{"formula": "BiSb₅Te₉", "sg": "Cm, No. 8", "case": "2D sheet, N = 2 layers", "xc": "r²SCAN+D3(BJ)", "mean electron effective mass [electron masses]": 0.10}
{"formula": "YAl₅N₆", "sg": "C2/m, No. 12", "xc": "DFT (PBEsol)", "mean electron effective mass [electron masses]": 0.36}
{"formula": "tetradymite (Bi₂Te₂S)", "sg": "R-3m, No. 166", "case": "2D sheet, N = 2 layers", "xc": "DFT (PBEsol)", "mean electron effective mass [electron masses]": 0.08}
{"formula": "BiSbSeTe₂", "sg": "C2/m, No. 12", "xc": "r²SCAN+D3(BJ)", "mean electron effective mass [electron masses]": 0.10}
{"formula": "H₄MgCdO₄", "sg": "C2/m, No. 12", "xc": "r²SCAN+rVV10", "mean electron effective mass [electron masses]": 0.38}
{"formula": "In₃Se₂S", "sg": "Cm, No. 8", "xc": "DFT-LDA", "remark": "doubtful: the gap is so narrow that the bands may be inverted", "mean electron effective mass [electron masses]": 0.06}
{"formula": "Mg₃ZnSi₄N₈", "sg": "P1, No. 1", "xc": "DFT (PBE)", "mean electron effective mass [electron masses]": 0.35}
{"formula": "2H-WSSe", "sg": "P6₃mc, No. 186", "case": "2D sheet, layer number N = 1", "xc": "r²SCAN+D3(BJ)", "mean electron effective mass [electron masses]": 0.33}
{"formula": "WMo₃Te₃S₂Se₃", "sg": "Pm, No. 6", "xc": "LAK", "mean electron effective mass [electron masses]": 0.71}
{"formula": "WMo₂S₂Se₄", "sg": "Cm, No. 8", "xc": "optB88-vdW", "remark": "doubtful", "mean electron effective mass [electron masses]": 0.58}
{"formula": "BN", "sg": "P-6m2, No. 187", "case": "2D sheet, N = 3 layers", "xc": "MS2", "mean electron effective mass [electron masses]": 0.50}
{"formula": "ZnPS₃", "sg": "C2/m, No. 12", "xc": "PBE+D3(BJ)", "mean electron effective mass [electron masses]": 0.29}
{"formula": "YSc₂InN₄", "sg": "I4/mmm, No. 139", "xc": "r2SCAN meta-GGA", "mean electron effective mass [electron masses]": 0.36}
{"formula": "HfZr2Si3N8", "sg": "Pm", "xc": "DFT (PBEsol)", "mean electron effective mass [electron masses]": 1.10}
{"formula": "Cu₂WP₂Cl₂", "sg": "Fmm2, No. 42", "xc": "PBE+D3(BJ)", "remark": "doubtful: the gap is so narrow that the bands may be inverted", "mean electron effective mass [electron masses]": 1.19}
{"formula": "MgCdZnTe₃", "sg": "P6₃mc, No. 186", "xc": "DFT (PBE)", "mean electron effective mass [electron masses]": 0.10}